Calculated properties

Calculations on SrCa3Pd4P4 (space group Pmm2) with r²SCAN yield a mean Sr–neighbor distance (10 nearest neighbors) of 3.184 angstrom.

Calculations on Sr3CaPd4P4 (space group Pmm2) with r²SCAN yield a mean Sr–neighbor distance (10 nearest neighbors) of 3.240 angstrom.